First-principles data

- Pb1 Se4 Tl2 U1 [P2/m, #10]: r²SCAN+rVV10 average QTAIM atomic volume of Tl 31.4 Å3, average QTAIM atomic volume of Pb 25.5 Å3, average QTAIM atomic volume of U 21.4 Å3, average QTAIM atomic volume of Se 32.8 Å3
- Tl2PbMo2O8 [R-3m]: r2SCAN average QTAIM atomic volume of Tl 26.7 Å3, average QTAIM atomic volume of Pb 21.9 Å3, average QTAIM atomic volume of Mo 11.1 Å3, average QTAIM atomic volume of O 16.3 Å3
- C1 Ga1 Mn2 Y1 [Cmcm, #63]: r2SCAN average QTAIM atomic volume of Y 14.7 Å3, average QTAIM atomic volume of Mn 13.6 Å3, average QTAIM atomic volume of Ga 18.7 Å3, average QTAIM atomic volume of C 15.5 Å3
- C$_{12}$H$_{10}$N$_6$ [P-1, #2]: r²SCAN+rVV10 average QTAIM atomic volume of C 9.7 Å3, average QTAIM atomic volume of H 5.7 Å3, average QTAIM atomic volume of N 14.5 Å3
- Rb3Li3Sb2 [R-3m]: r²SCAN+rVV10 average QTAIM atomic volume of Rb 33.6 Å3, average QTAIM atomic volume of Li 5.1 Å3, average QTAIM atomic volume of Sb 84.7 Å3
- Li3ZrCl7 [Cm]: r²SCAN+rVV10 average QTAIM atomic volume of Li 3.6 Å3, average QTAIM atomic volume of Zr 11.7 Å3, average QTAIM atomic volume of Cl 34.2 Å3
- Cr1 H6 Na1 Sr1 [F-43m, #216]: r2SCAN average QTAIM atomic volume of Na 9.6 Å3, average QTAIM atomic volume of Sr 18.6 Å3, average QTAIM atomic volume of Cr 10.8 Å3, average QTAIM atomic volume of H 11.0 Å3
- Ca3Pd2Ge4 [C2/m]: r2SCAN average QTAIM atomic volume of Ca 14.0 Å3, average QTAIM atomic volume of Pd 23.6 Å3, average QTAIM atomic volume of Ge 25.1 Å3
- Co3 Ni1 Y2 [R-3m, #166]: r2SCAN average QTAIM atomic volume of Y 14.6 Å3, average QTAIM atomic volume of Co 15.8 Å3, average QTAIM atomic volume of Ni 16.5 Å3
- Al1 Na3 S3 [P2$_1$/c, #14]: r2SCAN average QTAIM atomic volume of Na 9.9 Å3, average QTAIM atomic volume of Al 5.0 Å3, average QTAIM atomic volume of S 40.2 Å3
- As1 O1 Sr3 [Cmcm, #63]: r²SCAN+rVV10 average QTAIM atomic volume of Sr 22.7 Å3, average QTAIM atomic volume of As 48.2 Å3, average QTAIM atomic volume of O 18.0 Å3
- scheelite-type LuVO4 [I41/a]: r2SCAN average QTAIM atomic volume of Lu 11.4 Å3, average QTAIM atomic volume of V 6.8 Å3, average QTAIM atomic volume of O 12.4 Å3
- Cr1 Se3 U1 [Pnma, #62]: r2SCAN average QTAIM atomic volume of Cr 11.3 Å3, average QTAIM atomic volume of U 20.7 Å3, average QTAIM atomic volume of Se 27.2 Å3
- sillimanite-type LiZn(SO$_4$)F: r2SCAN average QTAIM atomic volume of Li 3.1 Å3, average QTAIM atomic volume of Zn 8.9 Å3, average QTAIM atomic volume of S 3.4 Å3, average QTAIM atomic volume of O 14.4 Å3, average QTAIM atomic volume of F 13.5 Å3
- Ge1 Mn3 Sn2 [P6/mmm, #191]: r2SCAN average QTAIM atomic volume of Mn 12.6 Å3, average QTAIM atomic volume of Sn 23.6 Å3, average QTAIM atomic volume of Ge 23.1 Å3
- As2 Co3 Zr1 [C2/m, #12]: r2SCAN average QTAIM atomic volume of Zr 13.7 Å3, average QTAIM atomic volume of Co 11.7 Å3, average QTAIM atomic volume of As 16.4 Å3
- Eu2 In1 Pt2 [C2/c, #15]: r2SCAN average QTAIM atomic volume of Eu 20.3 Å3, average QTAIM atomic volume of Pt 27.0 Å3, average QTAIM atomic volume of In 24.4 Å3
- In5 Ni2 Ti1 [I4/mmm, #139]: r2SCAN average QTAIM atomic volume of Ti 13.9 Å3, average QTAIM atomic volume of Ni 14.0 Å3, average QTAIM atomic volume of In 20.5 Å3
- Br4 Na1 Pu1 [C2/m, #12]: r²SCAN+rVV10 average QTAIM atomic volume of Na 9.7 Å3, average QTAIM atomic volume of Pu 21.4 Å3, average QTAIM atomic volume of Br 40.8 Å3
- Ca1 Co1 Fe7 O24 Sr7 [R3m, #160]: r²SCAN+U average QTAIM atomic volume of Sr 14.9 Å3, average QTAIM atomic volume of Ca 11.9 Å3, average QTAIM atomic volume of Co 7.0 Å3, average QTAIM atomic volume of Fe 6.6 Å3, average QTAIM atomic volume of O 11.7 Å3
- Bi2WO6 [P42/mnm]: r2SCAN average QTAIM atomic volume of Bi 18.0 Å3, average QTAIM atomic volume of W 8.9 Å3, average QTAIM atomic volume of O 14.4 Å3
- Br6 Ce1 Na2 Tl1 [R3, #146]: r²SCAN+U average QTAIM atomic volume of Na 10.0 Å3, average QTAIM atomic volume of Tl 33.8 Å3, average QTAIM atomic volume of Ce 21.5 Å3, average QTAIM atomic volume of Br 43.9 Å3
- Ge1 Pt5 Si1 [P4/mmm, #123]: r2SCAN average QTAIM atomic volume of Pt 17.6 Å3, average QTAIM atomic volume of Ge 12.3 Å3, average QTAIM atomic volume of Si 7.1 Å3
- Hf1 Pu3 Rb4 Se8 [R-3m, #166]: r²SCAN+rVV10 average QTAIM atomic volume of Rb 28.4 Å3, average QTAIM atomic volume of Pu 22.4 Å3, average QTAIM atomic volume of Hf 14.1 Å3, average QTAIM atomic volume of Se 36.8 Å3
- B82-Zr2Al [P63/mmc]: r2SCAN average QTAIM atomic volume of Zr 18.9 Å3, average QTAIM atomic volume of Al 23.9 Å3
- Sc2Zn3Ga3 [Pmmm]: r2SCAN average QTAIM atomic volume of Sc 11.2 Å3, average QTAIM atomic volume of Zn 17.0 Å3, average QTAIM atomic volume of Ga 19.5 Å3
- As1 Se1 Si2 Th4 [I4/mmm, #139]: r²SCAN+rVV10 average QTAIM atomic volume of Th 24.2 Å3, average QTAIM atomic volume of Si 30.5 Å3, average QTAIM atomic volume of As 29.8 Å3, average QTAIM atomic volume of Se 28.4 Å3
- Eu3Ag2 [P4/mbm]: r2SCAN average QTAIM atomic volume of Eu 27.5 Å3, average QTAIM atomic volume of Ag 35.6 Å3
- Cu1 F1 O3 Sb1 [P-1, #2]: r²SCAN+U average QTAIM atomic volume of Cu 10.9 Å3, average QTAIM atomic volume of Sb 9.4 Å3, average QTAIM atomic volume of O 12.9 Å3, average QTAIM atomic volume of F 13.2 Å3
- Ba4OS3 [Pmm2]: r²SCAN+rVV10 average QTAIM atomic volume of Ba 27.7 Å3, average QTAIM atomic volume of O 22.7 Å3, average QTAIM atomic volume of S 35.9 Å3
- Ba3 Ga2 Ge4 [C2/m, #12]: r2SCAN average QTAIM atomic volume of Ba 28.8 Å3, average QTAIM atomic volume of Ga 24.5 Å3, average QTAIM atomic volume of Ge 28.8 Å3
- Ge2 Ni1 Sc2 [P4/mbm, #127]: r2SCAN average QTAIM atomic volume of Sc 11.6 Å3, average QTAIM atomic volume of Ni 18.0 Å3, average QTAIM atomic volume of Ge 21.4 Å3